When Pb3SiC2 (P3m1) is calculated with GGA-PBEsol, the computed energy gap is 0.00 eV.

When rhombohedral gallium aluminum nitride Ga<sub>5</sub>AlN<sub>6</sub> (R3, rhombohedral) (-2.4% equibiaxial strain in (0001)) is calculated with HSE06@PBE, the computed energy gap is 3.69 eV.

We ran HSEsol on tetragonal perovskite BaTiO<sub>3</sub> (uniaxial [110] strain of +1.2%) and found that its computed energy gap is 3.18 eV. Experimentally, unstrained BaTiO3 (P4mm) has a band gap of 3.4 eV.

We ran TPSS on orthorhombic Pb<sub>3</sub>C<sub>2</sub>Ge (Cmc2<sub>1</sub>, orthorhombic) (at 8 gigapascals) and found that its computed energy gap is 0.00 eV.

When Cs<sub>2</sub>AgBiCl<sub>6</sub> double perovskite is calculated with LDA, the computed energy gap is 1.27 eV. As measured, Cs2AgBiCl6 (Fm-3m) has a band gap of 2.77 eV (double perovskite).

When monoclinic lithium copper oxide LiCu<sub>7</sub>O<sub>4</sub> (C2/m, monoclinic) is calculated with GGA-PBEsol, the computed energy gap is 0.93 eV.

We ran LDA (VWN) on tetragonal Ga<sub>2</sub>AsBi (P-4m2, tetragonal) (at 0.5 gigapascals) and found that its computed energy gap is 0.00 eV.

We ran AM05 on rhombohedral lithium zirconium molybdenum oxide Li<sub>2</sub>ZrMoO<sub>6</sub> (R3, rhombohedral) and found that its computed energy gap is 3.08 eV.